Computed values

Within r2SCAN+rVV10, La4SiAsS2 (P2/m) is found to have a partial DOS of La 5d states at EF per eV and La atom of 0.38, a partial DOS of La 4f states at EF per eV and La atom of 0.058, a partial DOS of Si 3p states at EF per eV and Si atom of 0.15, a partial DOS of As 4s states at EF per eV and As atom of 0.001, a partial DOS of As 4p states at EF per eV and As atom of 0.059 and a partial DOS of S 3p states at EF per eV and S atom of 0.043.